r²SCAN predicts that tetragonal RhNi2Ti3 [No. 123] has a plasma frequency ωp of 3.96 eV, a r.m.s. Fermi speed of 3.14 ×10⁵ m/s, a figure of merit ρ0λ of 10.5 ×10⁻¹⁶ Ω m², a ħω_p,min of 1.81 eV, a maximum plasma frequency of 4.68 eV and a figure of merit ρλ along the optimal transport axis of 7.53 ×10⁻¹⁶ Ω m².
r2SCAN+rVV10 predicts that tetragonal HgLi2I4 [No. 121] has an in-plane electron effective mass m*ab of 0.41 m0 and an electron effective mass along [001] of 1.2 m0.
HSE gives orthorhombic Mo3YBa4O12 [No. 71] a size of the largest magnetic moment inside any molybdenum atomic sphere of 0.96 Bohr magnetons.
r²SCAN gives Y3C2Sb [P63/mmc] a ρλ along the worst axis of 103 ×10⁻¹⁶ Ω m² and a charge-current spin polarization Pj of 2 %.
r2SCAN+U predicts that triclinic Co3La2BaO9 [No. 2] has a barium 5p occupation number per atom of 5.9, a centroid of the occupied Ba 5p PDOS (E_VBM = 0) of -10.36 eV, a lanthanum 5d occupation number per atom of 1.1, a centroid of the occupied La 5d PDOS (E_VBM = 0) of -2.88 eV, a lanthanum 4f occupation number per atom of 0.2 and a centroid of the occupied La 4f PDOS (E_VBM = 0) of -1.99 eV.
r²SCAN predicts that orthorhombic CoLa2Ge3 [No. 69] has a mean atomic volume of 22.5 Å3/atom.
r2SCAN+rVV10 predicts that monoclinic VMn2Se6 [No. 12] has an elastic constant C11 of 43.3 GPa, an elastic constant C12 of 24.6 GPa, an elastic constant C13 of 37.6 GPa, an elastic constant C22 of 98.5 GPa, an elastic constant C23 of 23.7 GPa and an elastic constant C33 of 54.5 GPa.
r²SCAN predicts that Na3Y2InO6 [C2/m] has a mh at 9° to the (100) plane normal of 3.5 m0, an effective hole mass parallel to b of 4.3 m0 and a hole effective mass mh* at 9° from [001] of 6.8 m0.
r²SCAN predicts that tetragonal FeMoTi2 [No. 123] has an electric field gradient Vzz at Ti of 0.82 ×10²¹ V/m², an electric field gradient asymmetry η at the titanium nucleus of 0.00, a magnitude of CQ(Ti) of 4.89 MHz, a highest pure quadrupole resonance frequency of titanium of 1.05 MHz, an electric field gradient Vzz at Mo of 1.58 ×10²¹ V/m² and an electric field gradient asymmetry η at the molybdenum nucleus of 0.00.
r²SCAN gives Ba2MgAu2 [Ibam] an electric field gradient Vzz at Ba of -1.31 ×10²¹ V/m², an electric field gradient asymmetry η at the barium nucleus of 0.96, a magnitude of CQ(Ba) of 7.49 MHz, a highest pure quadrupole resonance frequency of barium of 4.28 MHz, an electric field gradient Vzz at Mg of 0.63 ×10²¹ V/m² and an electric field gradient asymmetry η at the magnesium nucleus of 0.14.
r²SCAN predicts that hexagonal SnRhY [No. 189] has a mean atomic volume of 20.9 Å3/atom.
r²SCAN gives Ta3CoAl2C [Fd-3m] an interband contribution to ε2 at 3 eV of 15 and an interband contribution to ε2 at 5 eV of 8.7.
r2SCAN+U+rVV10 gives monoclinic InCoRbCl6 [No. 5] an enthalpy of formation of -1.48 eV atom⁻¹.
r2SCAN+rVV10 gives rhombohedral Be2Cs3Br8 [No. 166] an enthalpy of formation of -1.48 eV atom⁻¹.
r2SCAN+U gives CaLa2Cr2Ti2O12 [C2] an electron DOS effective mass of 1.9 m0, an effective conduction band density of states (300 K) of 6.7e+19 per cm³, an energy separation to the next conduction band of the same spin of 0.86 eV, a hole effective mass of 4.6 m0, a hole DOS effective mass of 6.0 m0 and an effective density of states in the valence band at 300 K of 3.6e+20 per cm³.
r2SCAN+U gives tetragonal SnMnO4 [No. 109] an enthalpy of formation of -1.84 eV atom⁻¹.
r²SCAN gives monoclinic TiHf3N [No. 12] a mean atomic volume of 17.6 Å3/atom.
r2SCAN+U gives TiO [Cm] a density of electronic states at εF of 0.11 per eV per atom.
r2SCAN+rVV10 gives triclinic C18H15ClN2O2 [No. 2] a mean atomic volume of 9.5 Å3/atom.
r²SCAN predicts that tetragonal In7Ir2La [No. 139] has a compression modulus of 83 GPa.
r²SCAN predicts that cubic AuAgSrBa [No. 216] has a D(EF) with spin-orbit interaction of 0.69 per eV per atom.
r²SCAN gives K3CmSi2O7 [P63/mmc] a mean atomic volume of 16.4 Å3/atom.
r²SCAN gives tetragonal RhNiLaB2C [No. 119] a reflectance at 450 nm of 52 %, a reflectance at 550 nm of 49 %, a reflectance at 633 nm of 48 % and a reflectance at 650 nm of 49 %.
r2SCAN+U predicts that tetragonal ScGeMoO6 [No. 102] has a mean atomic volume of 10.8 Å3/atom.